DFT results

rev-vdW-DF2 gives Sn2Si2Ge3C (Fmm2) a density of states at the Fermi level of 0.019 states/eV per atom. HSE06@PBE predicts that SnPtS3Se (P3m1) (+0.8% biaxial strain in the (0001) plane) has a calculated smallest direct gap of 1.818 eV. LAK predicts that ScSn$_2$ (Fd$\bar{3}$m) has a density of states within about 0.2 eV of the Fermi level of 1.122 states/eV per atom. HSE06@PBE gives a 2D sheet of BiSbSTe$_2$ a calculated band gap of 1.26 eV.